{"formula": "Ti₂AlC", "sg": "P6₃/mmc, No. 194", "case": "F bound to the Ti vacancy, F–Ti coordination number 3, V_Ti rearranged to V_Al + Al_Ti", "xc": "DFT (r2SCAN)", "minimum F-Ti distance [Å]": 2.10, "distance from F to the nearest ideal Al lattice site (vacant) [Å]": 1.07}